Simulation summary

## CrFeB8 (P2/m), +2.4% biaxial strain in the (001) plane
LAK results
remark: doubtful: the average over energy may be far from the value at the Fermi level itself, and can even change the other way
density of electronic states g(E) within roughly 0.2 eV on either side of the Fermi level: 0.094 states/eV per atom

## Hf2Zr2CN3 (R-3m, rhombohedral), +1.5% biaxial strain in the (0001) plane
PBE results
density of electronic states g(E) within roughly 0.2 eV on either side of the Fermi level: 0.313 states/eV per atom
energy relative to the unstrained structure: 7.912 meV per atom
mean biaxial stress (tension positive): 6.926 GPa

## rock-salt GeC (Fm-3m), -1.5% biaxial strain in the (001) plane
LDA results
density of electronic states g(E) within roughly 0.2 eV on either side of the Fermi level: 0.415 states/eV per atom
average Fermi velocity: 6.742 10⁵ m/s
energy relative to the unstrained structure: 4.319 meV per atom
mean biaxial stress (tension positive): -4.934 GPa

## gallium(III) phosphide (GaP) (P-6m2, hexagonal)
LDA results
density of electronic states g(E) within roughly 0.2 eV on either side of the Fermi level: 0.393 states/eV per atom
average Fermi velocity: 10.83 10⁵ m/s
energy difference ΔE with respect to the wurtzite phase: 479.3 meV per atom

## Ba2BiNbO6 (P4/mmm, tetragonal), at 10 GPa
r²SCAN results
density of electronic states g(E) within roughly 0.2 eV on either side of the Fermi level: 0.131 states/eV per atom

## CuSn4 (Ccce, orthorhombic)
PBEsol results
density of electronic states g(E) within roughly 0.2 eV on either side of the Fermi level: 0.431 states/eV per atom

## HfTiGeSi3 (C2, monoclinic), +1.5% shear strain between [001] and [010]
rev-vdW-DF2 results
density of electronic states g(E) within roughly 0.2 eV on either side of the Fermi level: 0.345 states/eV per atom
energy relative to the unstrained structure: 0.790 meV per atom
shear stress: 1.081 GPa

## Pt3PdGeSi3 (Pm, monoclinic)
r²SCAN results
density of electronic states g(E) within roughly 0.2 eV on either side of the Fermi level: 0.230 states/eV per atom

## Fe2RuNi (P2/m, monoclinic)
SCAN results
density of electronic states g(E) within roughly 0.2 eV on either side of the Fermi level: 0.921 states/eV per atom
average Fermi velocity: 2.961 10⁵ m/s
near-EF spin polarization: -23.57 %
max. atomic spin moment ms: 2.925 μB

## MnPtPdNi (Pmmm, orthorhombic)
vdW-DF-cx results
density of electronic states g(E) within roughly 0.2 eV on either side of the Fermi level: 0.943 states/eV per atom
average Fermi velocity: 3.168 10⁵ m/s
near-EF spin polarization: 1.98 %
max. atomic spin moment ms: 3.476 μB

## B2 YRh (Pm-3m, cubic)
PBEsol results
remark: doubtful
density of electronic states g(E) within roughly 0.2 eV on either side of the Fermi level: 0.556 states/eV per atom
average Fermi velocity: 4.817 10⁵ m/s

## CoMoGe2 (P2_1, monoclinic), +1% uniaxial strain along [010]
PBEsol results
density of electronic states g(E) within roughly 0.2 eV on either side of the Fermi level: 0.864 states/eV per atom
energy relative to the unstrained structure: 0.922 meV per atom
tension-positive uniaxial stress: 2.183 GPa

## indium monotelluride (InTe) (Fm-3m, cubic)
WC results
density of electronic states g(E) within roughly 0.2 eV on either side of the Fermi level: 0.488 states/eV per atom
average Fermi velocity: 9.608 10⁵ m/s

## Ga2SbCl (P-6m2, hexagonal)
rev-vdW-DF2 results
density of electronic states g(E) within roughly 0.2 eV on either side of the Fermi level: 0.250 states/eV per atom

## Ta4SeP, freestanding sheet
PBE results
density of electronic states g(E) within roughly 0.2 eV on either side of the Fermi level: 0.395 states/eV per atom

## CrRh3 (Pm-3m)
PW91 results
density of electronic states g(E) within roughly 0.2 eV on either side of the Fermi level: 0.988 states/eV per atom
average Fermi velocity: 4.670 10⁵ m/s
near-EF spin polarization: 37.11 %
max. atomic spin moment ms: 1.815 μB

## ScGaN2 (P4/mmm, tetragonal)
WC results
remark: doubtful
density of electronic states g(E) within roughly 0.2 eV on either side of the Fermi level: 0.024 states/eV per atom

## Co2InCu (Cm)
PBEsol results
density of electronic states g(E) within roughly 0.2 eV on either side of the Fermi level: 1.002 states/eV per atom
average Fermi velocity: 2.329 10⁵ m/s
near-EF spin polarization: -56.57 %
max. atomic spin moment ms: 1.480 μB

## Ti4CN3 (Pm-3m, cubic), at 7.5 GPa
PBE results
density of electronic states g(E) within roughly 0.2 eV on either side of the Fermi level: 0.355 states/eV per atom

## MoPdGe (P4/nmm, tetragonal)
r²SCAN results
density of electronic states g(E) within roughly 0.2 eV on either side of the Fermi level: 0.606 states/eV per atom

## TaW2Nb (Pmmm)
PBE results
density of electronic states g(E) within roughly 0.2 eV on either side of the Fermi level: 0.679 states/eV per atom
average Fermi velocity: 6.568 10⁵ m/s

## 1T-PtSe2 (P-3m1), at 1 GPa
LDA results
density of electronic states g(E) within roughly 0.2 eV on either side of the Fermi level: 0.258 states/eV per atom

## Nb2Cr2CN (P4mm)
LDA results
density of electronic states g(E) within roughly 0.2 eV on either side of the Fermi level: 0.420 states/eV per atom

## VC (Fm-3m), on the lattice of TaC
PBEsol results
density of electronic states g(E) within roughly 0.2 eV on either side of the Fermi level: 0.772 states/eV per atom
average Fermi velocity: 3.669 10⁵ m/s
G_VRH: 109.6 GPa
isotropic Young's modulus in the Voigt–Reuss–Hill (VRH) scheme: 246.9 GPa
C11: 210.3 GPa
C12: 60.31 GPa
measured: unstrained VC (B1, Fm-3m): Young's modulus 434 GPa